Compound & Symmetry & Method & Remark & Result \\
\hline
trigonal CaScCu$_{2}$Si$_{2}$ & P$\bar{3}$m1, #164 & DFT-r2SCAN & - & electric field gradient V$_{zz}$ at Ca -1.25 ×10²¹ V/m²; electric field gradient asymmetry η at the calcium nucleus 0.00; magnitude of C$_{Q}$(Ca) 1.24 MHz; highest-frequency Ca NQR line 0.265 MHz; electric field gradient V$_{zz}$ at Sc 1.27 ×10²¹ V/m²; electric field gradient asymmetry η at the scandium nucleus 0.00 \\
triclinic CoP$_{3}$O$_{9}$ & P$\bar{1}$, #2 & r²SCAN+U & - & convex hull distance ΔE$_{hull}$ 48 meV per atom; mass density 3.13 g/cc \\
NaDyPd6O8 & Pm-3 & DFT-r2SCAN & - & nearest-neighbour bond length d(Pd–O) 2.04 Å; nearest-neighbour bond length d(Dy–O) 2.40 Å; nearest-neighbour bond length d(Na–O) 2.58 Å \\
triclinic C$_{18}$H$_{16}$Cl$_{2}$N$_{4}$O$_{2}$S$_{2}$ & P$\bar{1}$, #2 & r²SCAN+rVV10 & - & 11 component of the elastic stiffness tensor in Voigt notation 24.6 GPa; 12 component of the elastic stiffness tensor in Voigt notation 8.9 GPa; 13 component of the elastic stiffness tensor in Voigt notation 5.5 GPa; 22 component of the elastic stiffness tensor in Voigt notation 35.6 GPa; 23 component of the elastic stiffness tensor in Voigt notation 16.1 GPa; 33 component of the elastic stiffness tensor in Voigt notation 18.2 GPa \\
monoclinic La$_{2}$RhCuAu & P2$_{1}$/m, #11 & DFT-r2SCAN & metallic, and in good metals electrons carry most of the heat & K/G 4.87; compressional wave velocity 3.06 km s⁻¹; shear-wave speed c$_{s}$ 1.23 km s⁻¹; Debye-averaged speed of sound 1.39 km s⁻¹; Debye temp. 145 K; theoretical minimum κ$_{L}$ 0.38 W/(m K) \\
monoclinic La$_{3}$Al$_{2}$TiO$_{9}$ & C2/m, #12 & r²SCAN+U & - & ∂E$_{g}$/∂p -15.1 meV/GPa; calculated slope of E$_{g}$ versus the natural logarithm of volume 3.03 eV; calculated direct band gap deformation potential ∂E$_{g}$,dir/∂ln V 2.54 eV; volume scaling exponent of the magnetic moment 0.21; bulk modulus 200 GPa \\
tetragonal Pd$_{7}$GeP$_{2}$ & I4/mmm, #139 & DFT-r2SCAN & - & volume per atom 15.1 Å³/atom \\
C5H3AgN6 & P21/c & r²SCAN+rVV10 & - & n(Ag 4d) per atom summed over filled states 9.8; normalized first moment of the occupied Ag 4d projected density of states about the VBM -2.21 eV; n(C 2p) per atom summed over filled states 2.4; normalized first moment of the occupied C 2p projected density of states about the VBM -6.24 eV; n(N 2p) per atom summed over filled states 3.3; normalized first moment of the occupied N 2p projected density of states about the VBM -4.95 eV \\
Ba3Sn4Bi & I4/mcm & DFT-r2SCAN & - & n(Ba 5p) per atom summed over filled states 6.0; centroid of the occupied Ba 5p PDOS (E$_{F}$ = 0) -13.64 eV; n(Sn 5s) per atom summed over filled states 1.6; centroid of the occupied Sn 5s PDOS (E$_{F}$ = 0) -6.87 eV; n(Sn 5p) per atom summed over filled states 3.0; n(Bi 6s) per atom summed over filled states 1.8 \\
cubic PdAl$_{2}$ & Fm$\bar{3}$m, #225 & DFT-r2SCAN & - & formation energy per atom -0.63 eV atom⁻¹ \\
TiTaCo & Fddd & DFT-r2SCAN & - & avg. Bader vol. (Ti) 11.2 Å³; avg. Bader vol. (Ta) 18.1 Å³; avg. Bader vol. (Co) 15.7 Å³ \\
hexagonal Na$_{2}$MgSn & P6$_{3}$/mmc, #194 & r²SCAN shifted to the HSE06 gap & - & RI (long-wavelength limit) 3.91; electronic dielectric constant 15.3; refractive index at a wavelength of 589 nm 4.46; long-wavelength Δn 0.741; birefringence value (Δn) at λ = 589 nm 1.639; threshold energy for direct absorption of 1 per micrometer 0.69 eV \\
Sr13Mg2 & P-1 & DFT-r2SCAN & - & 44 component of the elastic stiffness tensor in Voigt notation 12.7 GPa; 55 component of the elastic stiffness tensor in Voigt notation 9.0 GPa; 66 component of the elastic stiffness tensor in Voigt notation 8.5 GPa; 14 component of the elastic stiffness tensor in Voigt notation -0.5 GPa; 15 component of the elastic stiffness tensor in Voigt notation 4.9 GPa; 16 component of the elastic stiffness tensor in Voigt notation -1.2 GPa \\
triclinic C$_{18}$H$_{20}$N$_{4}$NiO$_{6}$ & P$\bar{1}$, #2 & r²SCAN+rVV10 & - & electron effective mass m* along a direction tilted 19° from the reciprocal axis b* 5.9 m_e; electron m* at 19° relative to the a axis 12 m_e; electron effective mass at 17° from c* 32 m_e \\
trigonal Cs$_{2}$PdPoO$_{6}$ & P$\bar{3}$m1, #164 & DFT-r2SCAN & - & volume per atom 20.2 Å³/atom \\
tetragonal Ca$_{2}$MgNpN$_{4}$ & I4/mmm, #139 & DFT-r2SCAN & - & formation energy per atom -1.31 eV atom⁻¹ \\
monoclinic K$_{2}$DyBiS$_{4}$ & P2/m, #10 & r²SCAN+rVV10 & - & electron effective mass m$_{e}$* along the b direction 0.23 m_e; electron m* at 6° relative to the a axis 0.55 m_e; electron effective mass at 6° from c* 3.0 m_e \\
tetragonal BaMg$_{2}$P$_{2}$ & I4/mmm, #139 & DFT-r2SCAN & - & m$_{e}$* 0.36 m_e \\
ScFeNi2C & P4/mmm & DFT-r2SCAN & - & imaginary part of the interband dielectric function at 3 eV 12; imaginary part of the interband dielectric function at 5 eV 9.2 \\
orthorhombic Nb$_{3}$Mo$_{2}$Ir & Cmmm, #65 & DFT-r2SCAN & - & absorption cross section per unit volume of a small sphere in water from 400 to 700 nm 10 μm²/μm³; absorption cross section per unit volume of a small sphere in water from 700 to 1350 nm 2.5 μm²/μm³ \\
cubic CaLu$_{2}$ & Fd$\bar{3}$m, #227 & DFT-r2SCAN & - & DOS at the Fermi level 1.30 per eV per atom \\
orthorhombic Mg$_{8}$RhSn$_{2}$ & Immm, #71 & DFT-r2SCAN & - & imaginary part of the interband dielectric function at 3 eV 16; imaginary part of the interband dielectric function at 5 eV 3.2 \\
monoclinic Cu$_{2}$HgSnTeS$_{3}$ & Cm, #8 & DFT-r2SCAN & - & opaque-surface solar absorptance α$_{sol}$ 69 %; luminous transmittance T$_{lum}$ for a 10 nm thin film 53 %; width of the photon-energy range with hyperbolic dispersion 0.00 eV; interband ε$_{2}$ averaged over 800–2500 nm 4.9 \\
monoclinic KNa$_{3}$Zr$_{2}$Se$_{6}$ & C2/m, #12 & r²SCAN + spin-orbit coupling & - & valence-band Δ$_{SO}$ 0.38 eV; valence-band spin-splitting energy 0.00 meV; linear-in-k valence-band spin-splitting parameter 0.00 eV Å; conduction-electron spin splitting 0.00 meV; conduction-band spin-splitting coefficient α 0.00 eV Å \\